CaSbY (P4/nmm) / PBEsol / calculated E<sub>g</sub>: 0.00 eV
Al<sub>2</sub>GaNP<sub>2</sub> (P3m1), (0001) in-plane biaxial strain of -1% / PBEsol / calculated E<sub>g</sub>: 0.00 eV
ordered Cs<sub>0.25</sub>K<sub>0.75</sub>Cl (Cmmm), under biaxial strain of +4.5% in the (010) plane, other dimensions fixed / HSE06 / calculated E<sub>g</sub>: 5.94 eV
AuBrCO (Pmmn) / SOGGA11-X / calculated E<sub>g</sub>: 5.90 eV
ordered NbOI<sub>0.5</sub>Br<sub>1.5</sub> (P1), uniaxial strain ε = +2% along [010] / HISS / calculated E<sub>g</sub>: 2.08 eV
CoCu<sub>2</sub>I<sub>4</sub> (I-42m) / HISS / calculated E<sub>g</sub>: 3.18 eV
BPd<sub>2</sub> (Pnnm), uniaxial strain ε = +2% along [001] / HSE06 / calculated E<sub>g</sub>: 0.00 eV
CuGaPdRu (Pmmm) / PBEsol / calculated E<sub>g</sub>: 0.00 eV